First-principles data

Formula  Functional  Remark  Rate per path of descending the step by exchange (25 °C) [s⁻¹]  Rate per path of descending the step by exchange (100 °C) [s⁻¹]  Rate per path of descending the step by exchange (250 °C) [s⁻¹]  Rate per path of descending the step by exchange (400 °C) [s⁻¹]
single Ti atom adsorbed at an A-type, square-microfaceted step of Os(0001)  transition-state theory on RPBE with r2SCAN+rVV10's prefactor  the same calculation in r2SCAN+rVV10 missed its lab check on barriers; the prefactor is assumed, and may be tenfold off  0.00072  1.0  4100  410000
single Fe atom adsorbed at an A-type, square-microfaceted step of Cu(111)  transition-state theory on PBEsol with r2SCAN+rVV10's prefactor  the same calculation in r2SCAN+rVV10 missed its lab check on barriers; the prefactor is assumed, and may be tenfold off  7.8e+07  6.1e+08  6.3e+09  2.3e+10